[r2SCAN-D4//PBE0-D3(BJ)] gas-phase reaction Te(tBu)2 + NH3 → Te(tBu)(NH2) + isobutane (remark: not checked against measurements): enthalpy of reaction at 298 K = 7.4 kJ mol⁻¹
[PBE0-D3(BJ)//ωB97X-D3(BJ)] gas-phase oxidative addition RhCp + NH3 → RhH(NH2)Cp (remark: the same calculation in ωB97M-V missed its lab check on transition metals' reaction enthalpies): ΔH_rxn at 298 K = -117.4 kJ mol⁻¹
[ωB97M-V//ωB97X-D3(BJ)] abstraction ZnCl2(g) + CH3(g) → ZnCl(g) + CH3Cl(g): ΔH_rxn at 298 K = 73.1 kJ mol⁻¹, ΔG_rxn (100 °C, 1 bar) = 69.7 kJ mol⁻¹, ΔG_rxn (200 °C, 1 bar) = 69.0 kJ mol⁻¹, ΔG_rxn (300 °C, 1 bar) = 68.6 kJ mol⁻¹, ΔG_rxn (400 °C, 1 bar) = 68.3 kJ mol⁻¹
[rev-vdW-DF2//PBE0-D3(BJ)] the gas-phase reaction SiCl2(CH3)2 → SiCl(CH2)(CH3) + HCl (remark: not checked against measurements): enthalpy of reaction at 298 K = 311.8 kJ mol⁻¹